formula & case & method & remark & C_Q(¹⁷O) [MHz] \\
\hline
InGaZnO$_{4}$ in the amorphous state & O atom (bonded to 3 Ga; 2.89 Å from the defect) at an O vacancy holding one H (charge +1; as H on metal; the missing O was bonded to 1 In, 1 Ga and 1 Zn; nearest metals Ga at 1.8 Å, Zn at 2.1 Å, In at 2.4 Å, Zn at 3.0 Å and Ga at 3.5 Å) & LAK on r²SCAN geometries & such values missed their lab check; a learned potential made the glass; includes a lasting rearrangement of the glass & 5.68 \\